{"formula": "Pd2Ir", "sg": "I4/mmm", "case": "at 8 GPa", "xc": "DFT (r2SCAN)", "density of states within about 0.2 eV of the Fermi level [states/eV per atom]": 1.646, "mean Fermi velocity [10⁵ m/s]": 3.430}
{"formula": "Mn5GaAl4", "sg": "P4/mmm", "xc": "r2SCAN+SOC", "density of states within about 0.2 eV of the Fermi level [states/eV per atom]": 0.525, "largest spin moment on one atom [μB]": 3.346, "largest orbital moment on one atom, in size [μB]": 0.013}
{"formula": "ordered Na0.5Li0.5RuO3", "sg": "C2", "xc": "vdW-DF2", "density of states within about 0.2 eV of the Fermi level [states/eV per atom]": 0.419}
{"formula": "Mn2CaC2", "sg": "Fddd", "case": "no spin", "xc": "optB88-vdW", "density of states within about 0.2 eV of the Fermi level [states/eV per atom]": 1.106}
{"formula": "YSe", "sg": "Pm-3m", "xc": "MS0", "density of states within about 0.2 eV of the Fermi level [states/eV per atom]": 0.937, "mean Fermi velocity [10⁵ m/s]": 3.943}
{"formula": "MoWCo4Ni2", "sg": "Cmmm", "xc": "v2-sregTM", "density of states within about 0.2 eV of the Fermi level [states/eV per atom]": 1.125}
{"formula": "SiC", "sg": "P3m1", "xc": "DFT (r2SCAN)", "density of states within about 0.2 eV of the Fermi level [states/eV per atom]": 0.161}
{"formula": "Ir2NpSi2", "sg": "P4/nmm", "xc": "r2SCAN+SOC", "remark": "not the ground state", "density of states within about 0.2 eV of the Fermi level [states/eV per atom]": 0.616, "largest spin moment on one atom [μB]": 3.320, "largest orbital moment on one atom, in size [μB]": 2.308}